According to r2SCAN+rVV10, glassy Hf₀.₇₃Ba₀.₂₇OxNy (N/(N+O) = 0.49) (remark: a learned potential made the glass) has a site-averaged Ba Born charge of 2.83 e, a site-averaged Hf Born charge of 4.39 e, a site-averaged N Born charge of -3.10 e and a site-averaged O Born charge of -2.61 e.

According to r2SCAN+rVV10, glassy Al₂O₃-TiO₂ (36.1 mol% Al₂O₃, balance TiO₂) (remark: a learned potential made the glass) has a site-averaged Al Born charge of 3.10 e, a site-averaged O Born charge of -2.20 e and a site-averaged Ti Born charge of 4.66 e.

At the r2SCAN+rVV10 level, glassy In₀.₇₄Sn₀.₂₆O₁.₆₃ (remark: a learned potential made the glass) shows a site-averaged In Born charge of 3.30 e, a site-averaged O Born charge of -2.13 e and a site-averaged Sn Born charge of 3.97 e.

At the r2SCAN+rVV10 level, amorphous Ge7S55Te38 (remark: a learned potential made the glass) shows a site-averaged Ge Born charge of 2.97 e, a site-averaged S Born charge of -1.02 e and a site-averaged Te Born charge of 0.91 e.

At the r2SCAN+rVV10 level, glassy Ta₂O₅-TiO₂-Bi₂O₃ (39.7 mol% Ta₂O₅ and 7.4 mol% Bi₂O₃, balance TiO₂) (remark: a learned potential made the glass) shows a site-averaged Bi Born charge of 4.58 e, a site-averaged O Born charge of -2.62 e, a site-averaged Ta Born charge of 6.46 e and a site-averaged Ti Born charge of 5.12 e.

At the r2SCAN+rVV10 level, glassy TiO₂-Bi₂O₃ (32.5 mol% Bi₂O₃, balance TiO₂) (remark: a learned potential made the glass) shows a site-averaged Bi Born charge of 4.48 e, a site-averaged O Born charge of -2.69 e and a site-averaged Ti Born charge of 4.93 e.

At the r2SCAN+rVV10 level, amorphous Ti39Hf37Zr24 oxide (remark: a learned potential made the glass) shows a site-averaged Hf Born charge of 5.18 e, a site-averaged O Born charge of -2.55 e, a site-averaged Ti Born charge of 4.84 e and a site-averaged Zr Born charge of 5.35 e.

According to r2SCAN+rVV10, glassy As₃₇Ge₂₄Se₃₉ (remark: a learned potential made the glass) has a site-averaged As Born charge of 0.22 e, a site-averaged Ge Born charge of 2.09 e and a site-averaged Se Born charge of -1.52 e.

At the r2SCAN+rVV10 level, glassy SiO₂-B₂O₃-CaO-La₂O₃ (18.5 mol% B₂O₃, 12.3 mol% CaO and 4.9 mol% La₂O₃, balance SiO₂) (remark: a learned potential made the glass) shows a site-averaged B Born charge of 2.19 e, a site-averaged Ca Born charge of 2.34 e, a site-averaged La Born charge of 3.76 e, a site-averaged O Born charge of -1.68 e and a site-averaged Si Born charge of 3.25 e.

According to r2SCAN+rVV10, amorphous Si35N33H21C11 at 2.278 g/cm³ (remark: a learned potential made the glass) has a site-averaged C Born charge of -1.65 e, a site-averaged H Born charge of -0.10 e, a site-averaged N Born charge of -2.38 e and a site-averaged Si Born charge of 2.81 e.

According to r2SCAN+rVV10, glassy Si₀.₅₇C₀.₄₃ (mass density 2.589 g cm⁻³) (remark: a learned potential made the glass) has a site-averaged C Born charge of -2.93 e and a site-averaged Si Born charge of 2.21 e.

At the r2SCAN+rVV10 level, glassy ZnO-SiO₂-Ga₂O₃ (32.4 mol% SiO₂ and 8.1 mol% Ga₂O₃, balance ZnO) (remark: a learned potential made the glass) shows a site-averaged Ga Born charge of 2.76 e, a site-averaged O Born charge of -1.83 e, a site-averaged Si Born charge of 3.19 e and a site-averaged Zn Born charge of 2.08 e.

According to r2SCAN+rVV10, glassy In₀.₅₅Zn₀.₂₄Sn₀.₂₁O₁.₄₈₅ (remark: a learned potential made the glass) has a site-averaged In Born charge of 3.26 e, a site-averaged O Born charge of -2.13 e, a site-averaged Sn Born charge of 4.00 e and a site-averaged Zn Born charge of 2.17 e.

According to r2SCAN+rVV10, glassy Si₀.₆₂Mg₀.₁₇Ba₀.₁₁Al₀.₁OxNy (N/(N+O) = 0.2) (remark: a learned potential made the glass) has a site-averaged Al Born charge of 2.69 e, a site-averaged Ba Born charge of 2.65 e, a site-averaged Mg Born charge of 2.02 e, a site-averaged N Born charge of -2.09 e, a site-averaged O Born charge of -1.80 e and a site-averaged Si Born charge of 3.08 e.

According to r2SCAN+rVV10, amorphous Ta43Al23Zr18Hf16 oxide (remark: a learned potential made the glass) has a site-averaged Al Born charge of 3.12 e, a site-averaged Hf Born charge of 4.97 e, a site-averaged O Born charge of -2.34 e, a site-averaged Ta Born charge of 5.70 e and a site-averaged Zr Born charge of 5.14 e.

At the r2SCAN+rVV10 level, glassy SiO₂-CaO (39 mol% CaO, balance SiO₂) (remark: a learned potential made the glass) shows a site-averaged Ca Born charge of 2.35 e, a site-averaged O Born charge of -1.74 e and a site-averaged Si Born charge of 3.10 e.